Calculated properties

r²SCAN+rVV10 gives NiAu3 in P4/mmm a total magnetic moment per atom of 0.0 μB per atom.

r2SCAN meta-GGA predicts that Ti6O(11-22) in P-31c, trigonal has a surface energy per unit area of 2.1 J/m2.

r2SCAN meta-GGA predicts that Ta3Se in P4/nmm has a spectral width of the hyperbolic region of 0.00 eV, a chroma C* of 9, a CIE L* of 74, a colour coordinate a* of 2, a b* of 8 and a lowest principal plasma energy of 1.86 eV.

Boltzmann equation in r²SCAN+rVV10, with Hg's mass set to 112.4 predicts that Hg2Ge2AsP3 in C2 (temperature: 300, mass of: Hg, mass: 112.4) has an orientation-averaged phonon thermal conductivity at 300 K from the Boltzmann transport equation using r²SCAN and a modified mass for one element of 2.81 W m-1 K-1, a largest principal value of the r2SCAN BTE lattice thermal conductivity tensor at 300 K with the mass of one element artificially altered of 3.03 W m-1 K-1, a smallest principal component of the lattice thermal conductivity tensor at 300 K from the Boltzmann transport equation with r²SCAN and a modified mass for one element of 2.69 W m-1 K-1, a ratio of maximum to minimum directional lattice thermal conductivity at 300 K from the Boltzmann transport equation with r2SCAN and an altered atomic mass for one element of 1.13, an isotopically pure average lattice thermal conductivity at 300 K (r2SCAN, BTE, one element's mass changed) of 2.83 W m-1 K-1 and an average phonon linewidth-to-frequency ratio at 300 K from the r2SCAN Boltzmann transport equation with the mass of one element modified of 1.73 %.

r²SCANh predicts that LuMoO4 in P-1 has a volume per atom of 12 Å3/atom.

the Boltzmann equation for a metal (r²SCAN, scaled by Ziman's formula, with PBEsol's spin-orbit correction) predicts that Ta3W2Mo4 in P-3m1 has a r2SCAN Ziman electron-phonon resistivity at 77 K, SOC-corrected where applicable of 0.73 uOhm cm.

r2SCAN meta-GGA predicts that CaSnF4 in P4/mmm, tetragonal has a theoretical band gap of 3.7 eV.

r2SCAN meta-GGA predicts that LaAg10Al2(010) in Fmmm, orthorhombic has a vacuum work function of 4.1 eV.